r²SCAN gives orthorhombic SrZn2O3 (Pnma) a bulk modulus of 111 GPa.
HSE gives sulvanite-type Cu3VTe4 (P-43m) a calculated least direct gap of 1.34 eV and a calculated band gap with spin-orbit coupling of 1.00 eV.
r²SCAN gives Y16Bi15CoO48 (P1) (remark: the magnetic order is undecided) a largest atomic moment of 2.72 μB, a magnetisation of 0.04 T and a lead of parallel spins over the best other order of 0.0 meV per magnetic atom.
r²SCAN predicts that cubic ScFePd6 (Fm-3m) has a bulk modulus of 171 GPa.
r²SCAN predicts that La17Sn6MoO36 (P1) (remark: the magnetic order is undecided) has a largest atomic moment of 1.52 μB, a magnetisation of 0.03 T and a lead of parallel spins over the best other order of 0.0 meV per magnetic atom.
r²SCAN predicts that double perovskite Sr2CoReO6 has a formation energy of -2.34 eV/atom.
HSE gives Hg3TeS2 (Cc) (remark: without spin-orbit coupling) a calculated band gap of 0.09 eV.
r²SCAN gives tetragonal Cs3Sr2F7 (I4/mmm) a density of 4.27 g/cm³, an energy above competing phases of 18 meV/atom and a cohesive energy of 4.51 eV/atom.
RPBE gives B1 scandium nitride(100) an adsorption energy of H by RPBE of 0.05 eV.
RPBE gives orthorhombic Ag3PTe4(110) (Pmn2_1) (remark: relaxed again to a volume 10% larger than its try's) an adsorption energy of H by RPBE of 0.52 eV.
LDA predicts that C40 chromium disilicide(0001) (no spin) has a surface energy of 2.24 J/m2.
r²SCAN predicts that orthorhombic rhodium diselenide (Pnma) has a density of 7.34 g/cm³, an energy above competing phases of -34 meV/atom, a cohesive energy of 4.02 eV/atom and a states at Fermi level of 0.16 per eV per atom. In experiments on RhSe2 (pyrite, Pa-3), the density is 8.012 g/cm³ (powder, X-ray density).